HSE06 hybrid DFT run on oxygen vacancy with added hydrogen near the interface between Al2O3 and (001) silicon, 0.2 Å into the amorphous Al2O3 from interface 1, the upper (001) face of Si against Al2O3 (remark: one site in one model; not checked against measurements) finished: energy required to remove the H atom to a free neutral atom at fixed defect charge 0 = 1.32 eV, E_bind (isolated H atom reference, EF = E_VBM(Si), > 0 if bound) = 2.39 eV, binding energy referenced to a single H atom in vacuum (Fermi level midway between the Si VBM and CBM, positive for exothermic binding) = 1.82 eV
a collision-limit estimate on PBE0-D3(BJ) with Lindemann falloff run on gas-phase reaction TiBr3 → TiBr2 + Br (remark: not checked against measurements) finished: log10 of the upper limit to the rate constant in s⁻¹ at 300 °C in 100 Pa of N2 = -19.2
rev-vdW-DF2 on r2SCAN+rVV10 geometries run on amorphous HfO2, one He atom, at one cell's lowest site, centred 2.13 Å from the nearest atom of the undisturbed glass, closest contact He to O 2.24 Å (remark: not checked against measurements; a learned potential made the glass) finished: solution energy E_sol (gas-phase reference, negative = bound) = 0.69 eV
PBE0-D3(BJ)//ωB97X-D3(BJ) run on gas-phase dissociative ionization e⁻ + GeCl2(OMe2) → GeCl2⁺ + Me2O + 2 e⁻ (remark: not checked against measurements) finished: thermodynamic threshold (T = 0 K) = 10.68 eV
r2SCAN+rVV10 run on HfO2 + 12.5 at.% Gd (cation basis), orthorhombic Pbca, antipolar, with 3.12% of O sites empty to balance the dopant charge, zero external stress, random alloy modelled by one Hf28Gd4O62 SQS finished: V/N_cation = 33.94 Å3
PBE0-D3(BJ)//ωB97X-D3(BJ) run on reactant complex of the gas-phase abstraction MoH2Cp2 + Cl → MoHCp2 + HCl, multiplicity = 2 (remark: not checked against measurements) finished: enthalpy change from the free reactants at 298 K = -157.3 kJ mol⁻¹
r2SCAN meta-GGA run on Pca2₁ ZrO2 with 3.12% Sr on cation sites, compensated by vacancies on 1.56% of O sites, film constrained in plane to the (111) net of the polar phase, biaxially strained by +3%, own lowest-energy orientation, alloy modeled by one Zr31SrO63 SQS (remark: not checked against measurements) finished: energy referenced to the polar Pca21 film = 0.0 meV per formula unit
r2SCAN+rVV10 run on α-cristobalite SiO2(101) with 4.9 single silanols per nm², surface O atom (bonded to Si, and to Ta of the adsorbate; level with the adsorbate-free surface's top heavy atom) beside reacted Ta(NMe2)5 (turned into C10H31N5Ta (with H from the slab, on O)), coverage 0.61 per nm² (remark: other products may be lower) finished: O–Si bond length = 1.61 Å, length of the O-Ta bond to the adsorbed species = 2.01 Å